Calculated properties

[r2SCAN+rVV10] TaSn2PtS8 (space group P3m1): density of electronic states g(E) within roughly 0.4 eV on either side of the Fermi level = 0.170 states/eV per atom